Calculations on As_O in tetragonal Zn2SnO4 (P4122) (at the 8d position surrounded by 3 Zn and 1 Sn atoms at 2.04 Å on average) with DFT-HSE06 yield a nearest-neighbour As–O distance, charge state +7 of 1.72 angstrom, a distance of the As atom from the lattice site, charge +7 of 2.52 angstrom, a nearest-neighbour As–O distance, charge state +5 of 1.79 angstrom, a distance of the As atom from the lattice site, charge +5 of 2.07 angstrom, a nearest-neighbour As–O distance, charge state +3 of 1.85 angstrom and a distance of the As atom from the lattice site, charge +3 of 1.20 angstrom.